Calculated properties

DFT (r2SCAN) predicts that Ga3NiLa (I4mm, tetragonal) has an electrical resistivity at 300 K of 23.0 μΩ cm.

r2SCAN+SOC gives valence-band holes in stannite-type SnCdCu2Se4 (remark: The undoped crystal's own electrons and holes change the coefficient by 10 μV/K or more up to 10¹⁹ per cm³ at 300 K, up to 10²⁰ at 600 K and up to 10²⁰ at 900 K, and the second set's often at heavier doping and lower temperature too. Those values, of which some even have their sign reversed, hang on the gap, and on giving electrons and holes the same relaxation time. r2SCAN can close a real gap) a thermoelectric power at 900 K and a carrier density of 1e+18 cm⁻³ of -45 μV K⁻¹, a thermoelectric power at 900 K and a carrier density of 1e+19 cm⁻³ of -15 μV K⁻¹, a thermoelectric power at 900 K and a carrier density of 1e+20 cm⁻³ of 197 μV K⁻¹ and a thermoelectric power at 900 K and a carrier density of 1e+21 cm⁻³ of 153 μV K⁻¹.